* CdTe (P6422): r2SCAN+rVV10 mean Bader effective charge QB of Cd 0.62 e, mean Bader effective charge QB of Te -0.62 e